{"formula": "ordered Zr0.25Ti0.75Se2", "sg": "R-3m", "xc": "rev-vdW-DF2", "near-Fermi-level density of states (DOS, window half-width ≈ 0.4 eV) [states/eV per atom]": 0.309}
{"formula": "ordered Hf0.2Zr0.8SeTe", "sg": "P3m1", "xc": "rev-vdW-DF2", "near-Fermi-level density of states (DOS, window half-width ≈ 0.4 eV) [states/eV per atom]": 0.288}
{"formula": "Nb3WFe2", "sg": "P4/mmm", "case": "FM spin arrangement", "xc": "PBEsol", "near-Fermi-level density of states (DOS, window half-width ≈ 0.4 eV) [states/eV per atom]": 0.889, "spin polarization near E_F [%]": 27.30, "maximum site-projected spin moment [Bohr magnetons]": 1.084}
{"formula": "Mn2Co3Pt4Ni3", "sg": "P2/m", "xc": "PBEsol", "near-Fermi-level density of states (DOS, window half-width ≈ 0.4 eV) [states/eV per atom]": 1.270, "spin polarization near E_F [%]": -19.37, "maximum site-projected spin moment [Bohr magnetons]": 3.201}